DFT results

[DFT (LDA)] InGaAl4Sb6 (Pm), neutral In-on-Sb antisite (site 6 of 6), 48-atom cell, from the pure elements (remark: doubtful: it includes the strain energy of another functional's geometry): E_f = 1.44 eV
[DFT-r2SCAN] CePdSb2 (P4/nmm), neutral Pd vacancy, 32-atom cell: mean radial displacement of the defect's first coordination shell (positive outward) = -0.107 angstrom, maximum displacement of a host atom from its unrelaxed position = 0.114 angstrom
[HSE12s] Sr3CaFe4O12 (No. 123): highest spin moment of any atom = 3.845 μ_B
[AM05] RbKBrI (P4/mmm), neutral Rb vacancy, 32-atom cell (remark: doubtful: the moment doesn't fit the electron count, so bands are partly filled on this k-mesh): theoretical largest spacing between adjacent energy levels near the Fermi level = 4.428 eV, theoretical HOMO-LUMO energy gap ΔE_HL = 0.000 eV
[DFT-PBEsol] Mg5Hf3(1 1 0) surface (No. 123), slab thickness = 11.0 Å: N(E) within ~0.2 eV of E_F = 0.766 states/eV per atom
[HSE12s] MgZr2Al (No. 123): N(E) within ~0.4 eV of E_F = 0.660 states/eV per atom
[optB88-vdW] La2PtN2 (No. 139) (remark: doubtful: it includes the strain energy of another functional's geometry): heat of formation = -1.43 eV atom⁻¹
[optB88-vdW] Ru3PtAl4 (No. 47): N(E) within ~0.4 eV of E_F = 0.520 states/eV per atom